First-principles data

| compound | symmetry | system | method | remark | result |
|---|---|---|---|---|---|
| clean C54-TiSi2(001) | - | Si atom (bonded to H and 3 Cl) of intact adsorbed SiHCl3, coverage 0.64 per nm² | r2SCAN on r2SCAN+rVV10 geometries | the thin slab distorts; the surface is metastable, as it has a lower form; at best metastable, as a reacted form is lower | ground-state Bader charge of Si 2.77 e; final-state partial charge on Si from Bader analysis, including the charge of the core hole 1.69 e; increase in the adsorbate's Bader electron population with the core hole (an overestimate of the charge transfer) 1.01 |
| Au | #225 | iron replacing gold at the intrinsic stacking fault on the (111) plane | r2SCAN meta-GGA | this method missed its lab check; an electronic state is unsure | Δγ per 1% of sites (dilute random solution estimate) 1.7 mJ/m² |